Simulation summary

crystal	symmetry	case	method	remark	result	experimental value
Sr2CaZr2O7	I4mm	-	PBE+U	-	hole mass (harmonic mean over directions) 1.394 m_e	-
PbSi₅C₆	P31m	-	PBE+D3(BJ)	-	hole mass (harmonic mean over directions) 0.663 m_e	-
KTiSe2	R3m	-	r2SCAN	-	density of states within about 0.2 eV of the Fermi level 0.319 states/eV per atom; mean Fermi velocity 2.136 10⁵ m/s; spin polarisation near the Fermi level 97.79 %; largest spin moment on one atom 0.864 μB	-
Pb2TiNbO6	P4/mmm	at 5 GPa	PET-OMAD-S (machine-learned potential)	-	volume 12 Å³ per atom	-
Pd2GeSi	Pmn21	-	PBEsol	-	density of states within about 0.2 eV of the Fermi level 0.245 states/eV per atom	-
Ni₅Pd₃	I4/mmm	-	MEAM (force field)	without LO-TO splitting	highest zone-center phonon 275 cm⁻¹	-
CuTe	Fm3̄m	-	rev-vdW-DF2	doubtful	energy relative to the Pmmn structure 59.92 meV/atom	-
C	-	nanosheet, uniaxial ΔL/L0 = +1.2% along the in-plane direction orthogonal to a shortest lattice vector	LCBOP (force field)	-	lowest optical phonon at the zone centre (negative if imaginary) 823.7 cm⁻¹	-
cubic Laves phase ZrFe₂	-	-	PBEsol	-	density 8.088 g/cm³; mean distance to the nearest neighbour 2.592 Å; lattice constant a 6.933 Å; mean distance from the Fe site to its 6 nearest neighbours 2.451 Å	density 7.69 g/cm³, a = 7.074 Å (C15 Laves, polycrystal, X-ray diffraction)
Rb₄PtPdC₄	P3̄m1	ε_biax = -1.5% in the (0001) plane	PBEsol	without LO-TO splitting	highest zone-center phonon 1828 cm⁻¹	-
PbTiO₃	R3m	-	PBEsol0	-	calculated band gap 4.0 eV	-
BaPbS2	R-3m	-1% uniaxial strain along [11-20]	PBEsol	-	electron effective mass 0.26 electron masses	-